Calculated properties

When H2 adsorbed on Ru(0001) precovered with 1.3 (Cp) per nm² (1.59 nm² cell) is calculated with RPBE//rev-vdW-DF2 (remark: the same calculation in rev-vdW-DF2 missed its lab check on clean surfaces; it may split as it lands; the clean surface's cell may differ in width), the change in adsorption energy from the clean surface (positive if weaker) is 0.07 eV.
We ran optB88-vdW//rev-vdW-DF2 on H2 adsorbed on the (211) face of rhodium already covered with 2.2 cyclopentadienyl ligands per square nanometer (surface cell area 1.78 nm²) (remark: the same calculation in rev-vdW-DF2 missed its lab check on clean surfaces; the layer rearranges into a higher form than its reference, and a lower one may exist; it may split as it lands; the clean surface's cell may differ in width) and found that its change in adsorption energy from the clean surface (positive if weaker) is 0.36 eV.